First-principles data

Task: estimate the r²SCAN+rVV10 result for the ligand transfer F* + GeCl4 → Cl* + GeFCl3, which hands Cl to a top Si atom (originally bonded to 3 O and 1 F) on amorphous SiO2 with 4.1 F per nm² (1.45 nm² cell) (remark: one patch of a glass that a learned potential made; the surface is metastable, as it has a lower form).
Answer: transition-state Bader charge of the reacting Si atom 3.31 e, transition-state Bader charge of the reacting F atom -0.81 e, transition-state Bader charge of the reacting Ge atom 2.06 e and transition-state Bader charge of the reacting Cl atom -0.63 e